Computed values

Q: What does r²SCAN give for Nd3Te4 (space group I-43d)?
A: The D_calc is 7.16 g/cm3, the energy above the lowest-energy combination of other phases is 58 meV atom⁻¹ and the density of states at the Fermi energy is 0.69 per eV per atom.
As measured, Nd3Te4 (I-43d) has a density of 7.41 g/cm³ (cubic, theoretical density).

Q: What does r²SCAN give for half-Heusler FeTiTe?
A: The D_calc is 7.70 g/cm3, the energy above the lowest-energy combination of other phases is 150 meV atom⁻¹ and the E_coh is 4.28 eV/atom.

Task: estimate the r²SCAN result for ZrTi2H4 (space group Fd-3m).
Answer: D_calc 4.73 g/cm3, energy above the lowest-energy combination of other phases -20 meV atom⁻¹, E_coh 4.02 eV/atom and density of states at the Fermi energy 0.05 per eV per atom

Task: estimate the r²SCAN result for Ti2NbB4 (space group Imm2).
Answer: D_calc 5.54 g/cm3, energy above the lowest-energy combination of other phases 0 meV atom⁻¹, E_coh 6.78 eV/atom and density of states at the Fermi energy 0.26 per eV per atom

Q: What does optB88-vdW give for NdOsI (space group P-3m1)?
A: The D_calc is 8.23 g/cm3, the energy above the lowest-energy combination of other phases is -19 meV atom⁻¹ and the density of states at the Fermi energy is 0.47 per eV per atom.

Task: estimate the r²SCAN+rVV10 result for orthorhombic Sb2Se3 (space group Pnma).
Answer: D_calc 5.74 g/cm3, energy above the lowest-energy combination of other phases -51 meV atom⁻¹ and E_coh 3.03 eV/atom
Measurements on it find a density of 5.81 g/cm³ (orthorhombic, 298 K) and a cohesive energy of 2.82 eV per atom (heats of formation).

Task: estimate the r²SCAN result for Na3ScBr6 (space group P-31c).
Answer: D_calc 3.29 g/cm3, energy above the lowest-energy combination of other phases 6 meV atom⁻¹ and E_coh 3.39 eV/atom

Q: What does r²SCAN give for fcc Ga (non-spin-polarized)?
A: The D_calc is 6.47 g/cm3, the E_coh is 2.70 eV/atom and the density of states at the Fermi energy is 0.40 per eV per atom.
Experiment gives Ga (Cmce) a cohesive energy of 272 kJ/mol, or 2.819 eV per atom (sublimation enthalpy at 298 K). Experiment gives Ga (face-centred orthorhombic, Cmce) a density of 5.91 g/cm³ (293 K).

Q: What does r²SCAN give for Cu2CdSiTeS3 (space group Pmn21)?
A: The D_calc is 4.82 g/cm3, the energy above the lowest-energy combination of other phases is 47 meV atom⁻¹ and the E_coh is 3.59 eV/atom.

Task: estimate the r²SCAN+U result for Cs2MnF5 (space group P4/mmm).
Answer: D_calc 3.97 g/cm3 and energy above the lowest-energy combination of other phases -28 meV atom⁻¹

Q: What does r²SCAN give for CuAlSnSe4 (space group I-4)?
A: The D_calc is 4.95 g/cm3, the energy above the lowest-energy combination of other phases is 4 meV atom⁻¹ and the E_coh is 3.59 eV/atom.

Q: What does r²SCAN give for MgAl2O4 (space group Cmcm)?
A: The D_calc is 3.96 g/cm3, the energy above the lowest-energy combination of other phases is 97 meV atom⁻¹ and the E_coh is 6.05 eV/atom.
Experiment gives MgAl2O4 (Fd-3m) a cohesive energy of 6.101 eV per atom. Experiment gives MgAl2O4 (spinel, Fd-3m) a density of 3.578 g/cm³ (298 K).